DFT results

At the LAK on r2SCAN geometries level, an O atom (bonded to 2 In and 2 Ga; 3.91 Å from the defect) at an O vacancy holding two H (charge +2; as one H on metal and a hydroxyl; the missing O was bonded to 4 In; nearest metals In at 2.1 Å, In at 2.2 Å, In at 2.5 Å, In at 2.6 Å and Ga at 3.6 Å) in amorphous ternary oxide containing indium and gallium in a mole ratio of 2 to 1 (remark: such values missed their lab check; a learned potential made the glass) shows a C_Q(¹⁷O) of -2.68 MHz. At the r2SCAN+rVV10 level, the band of the Co-S stretch of S bonded to C and three Co (mixed with the motion of the slab's own bonds; the lower in wavenumber of 2 such; one mode per cell) at the reacting site after the step EtSH → SEt* + H* (EtSH dissociates at a bond to H) on bare Co(0001) (0.8 nm² cell) (remark: such values missed their lab check in r2SCAN+rVV10; the product may have lower forms) shows a ν̃_harm of 327 1/cm and an ω$_{harm}$ (D in place of H) of 320 1/cm. According to r2SCAN ΔSCF on HSE06 geometries, an added Si atom (bonded to 3 N at 1.89 to 1.91 Å; 0.7 Å into the GaN from the interface at the Ga face (0001) of GaN) at a Ga dangling bond (backed by three N) with Si in place of the Ga (charge 0; 0.7 Å into the GaN from the interface at the Ga face (0001) of GaN) in a stack of Al$_{2}$SiO$_{5}$-covered GaN(0001) (remark: atoms' shifts narrowly missed their lab check; one small model of the interface; the frozen core made Si's shifts 12% too large in test molecules; includes this model's interface dipole) has a Si 2p BE shift (reference: mean peak position inside the amorphous Al$_{2}$SiO$_{5}$, defect absent) of -2.24 eV. At the r2SCAN+rVV10 level, a C atom (in a molecule with no bond to the surface; bonded to 3 H and C; one of 2 alike) of intact adsorbed Hf(MeCp)2Me(OMe) on non-crystalline SiO$_{2}$ carrying 4.1 Si-CH$_{3}$ terminations per nm² of surface (coverage 0.69 per nm²) (remark: one small patch, and a learned potential made the glass) shows a height above the topmost non-hydrogen atom of the adsorbate-free surface of 0.4 angstrom. According to HSE06 on r2SCAN geometries, an O atom (bonded to 1 In, 2 Ga and 1 Zn; 3.23 Å from the defect) at interstitial H (charge -1; as a hydroxyl; nearest metals Ga at 2.4 Å, In at 2.7 Å, Ga at 3.0 Å, Ga at 3.3 Å and Ga at 3.4 Å) in a-In–Ga–Zn–O with cation ratio In:Ga:Zn = 1:4:1 (remark: such values missed their lab check; a learned potential made the glass; metals trap two of the electrons, and in HSE06 such forms are almost never as stable as charge +1; includes a lasting rearrangement of the glass) has a C_Q(¹⁷O) of -1.62 MHz. At the PBEsol on HSE06 geometries level, an Al–vacancy defect pair (Al$_{\mathrm{Hf}}$–V$_{\mathrm{O}}$) in ferroelectric orthorhombic hafnium dioxide (charge +2, spin 1/2, on the O site with 4 Hf at a mean 2.18 Å, about C1 symmetry, nucleus: Hf with 6 O at 2.00 to 2.20 Å, 3.24 Å from the atom with the most spin) (remark: the electron may be partly the host's own; the isotropic part lacks core polarization) shows an isotropic hyperfine coupling constant of ¹⁷⁷Hf of -3.26 MHz and a ¹⁷⁷Hf anisotropic hyperfine parameter b (A∥ = a + 2b) of -0.12 MHz. At the RPBE ΔSCF on r2SCAN+rVV10 geometries level, a surface Ti atom (bonded to 8 Si, and to Si and Br of the adsorbate; level with the adsorbate-free surface's top heavy atom; one of 2 alike) beside reacted SiBr4 (split into Br2Si (on Si and Ti) and 2 × Br (on Ti)) on clean C54-TiSi$_{2}$(001) slab (coverage 0.64 per nm²) (remark: its lab check passed, but had no case like this; the thin slab distorts; the surface is metastable, as it has a lower form; its calibration, in a metal, may not carry over; other products may be lower) shows a BE(Ti 2p3/2) relative to the Fermi edge with single-line experimental calibration of 453.79 eV. According to r2SCAN+rVV10, the band of the twist of CH2 bonded to C and Si (mixed with the rock of CH3 bonded to C; the higher in wavenumber of 2 such; one mode per cell) at the reacting site after the step Si-H* + Si(nPr)(OMe)3 → Si-Si(nPr)(OMe)2* + MeOH on 2×1-reconstructed (100) face of silicon with one hydrogen atom chemisorbed on every dimer atom (1.2 nm² cell) (remark: not checked against measurements; the product may have lower forms) has an out-of-plane IR intensity per cell of 0.8 km/mol. At the r2SCAN+rVV10 level, beryllium-doped Hf$_{0.5}$Zr$_{0.5}$O$_{2}$ in the polar Pca2_1 phase, Be on 3.12% of cation sites with compensating V_O on 1.56% of O sites (clamped to the polar phase's (001) plane at +2% biaxial strain, in its own lowest orientation, one quasi-random Zr16Hf15BeO63 cell) shows an effective coordination number of Be of 3.0, a mean bond length of beryllium atoms of 1.564 angstrom, an effective coordination number of Hf of 6.6, a mean bond length of hafnium atoms of 2.133 angstrom, an effective coordination number of Zr of 6.5 and a mean bond length of zirconium atoms of 2.149 angstrom. At the HSE06 on r2SCAN geometries level, an O atom (bonded to 1 Ga and 2 Zn; 3.60 Å from the defect) at an O vacancy (charge 0; the missing O was bonded to 1 Ga and 3 Zn; nearest metals Zn at 1.7 Å, Zn at 1.7 Å, Zn at 1.9 Å, Ga at 2.1 Å and Ga at 3.3 Å) in a-In–Ga–Zn–O with cation ratio In:Ga:Zn = 1:3:6 (remark: such values missed their lab check; a learned potential made the glass) shows a C_Q(¹⁷O) of 4.60 MHz. At the r2SCAN+rVV10//rev-vdW-DF2 level, the bond scission of adsorbed OC(O)CC(O)O that gives OC(O)CCO* and O* on iridium (100) (remark: the same calculation in rev-vdW-DF2 missed its lab check; the saddle has no imaginary mode on a rigid slab) shows an activation energy from the adsorbed reactant of 0.79 eV. At the PBEsol on rescaled r2SCAN geometries level, the V_Ir–C complex in tetragonal iridium dioxide (IrO$_{2}$) (space group P4$_{2}$/mnm, no. 136) (C next to 3 O, including the vacancy's formation, C taken from diamond, removed Ir referred to the pure element) (remark: not checked against measurements) shows an energy of solution ΔE$_{sol}$ (ZPE not included) of 2.41 eV.